Simulation summary

* (110)-oriented TiRhCu surface (space group I4mm), 8.9 Å thick film: HSE03 theoretical E_gap 0.0 eV
* Hf₃Cu₄SiGe (space group P-6): DFT-HSE06 theoretical E_gap 0.0 eV
* LaPdAuGe₂, (100) film, approximately 9 Å thick, indexed in the ordered unit cell, with Cd on the outermost Au sites: DFT-HSE06 theoretical E_gap 0.0 eV
* (110)-oriented Cs₂Pd₃S₄ surface (space group Fmmm), 8.1 Å thick film: HISS (remark: doubtful: the run may have ended in a false, metastable or unconverged electronic or spin state) theoretical E_gap 0.0 eV
* (101)-oriented Cu₂ZrF₈ surface (space group I422), 14.1 Å thick film: DFT-HSE06 (remark: doubtful: two programs disagree under PBEsol) theoretical E_gap 4.8 eV
* Cs₂NiH₄ (space group I4/mmm): HSEsol theoretical E_gap 2.7 eV
* Ba3Sr3Mg2 (space group Immm): optB88-vdW theoretical E_gap 0.0 eV
* In₂GaAl₂B₃P₈ (space group P222): DFT-HSE06 theoretical E_gap 1.3 eV